DFT results

GaScO₃ (space group #8)
functional: DFT-PBE
mass per unit volume: 4.463 g cm⁻³
⟨dNN⟩: 1.941 angstrom
length of lattice vector a: 12.83 angstrom
b-axis length: 3.200 angstrom
c: 6.090 angstrom
β angle of the conventional unit cell: 104.5 deg

PtAgCu₂ (space group #160)
functional: DFT-PBEsol
mass per unit volume: 12.99 g cm⁻³
⟨dNN⟩: 2.572 angstrom
length of lattice vector a: 2.712 angstrom
c: 25.89 angstrom
average Pt-site bond length (12 nearest neighbors): 2.730 angstrom